Calculated properties

We ran optB86b-vdW on r2SCAN geometries on a Be dopant on a Ti site (Be(Ti)) in titanium disilicide (Fddd, #70) (element-rich limits at μi = μi(pure element) or where a vacancy formation energy reaches zero, other compounds neglected) (remark: not checked against measurements) and found that its heat of solution of bulk beryllium at the Ti-rich limit is 3.77 eV and its heat of solution of bulk beryllium at the Si-rich limit is 2.11 eV.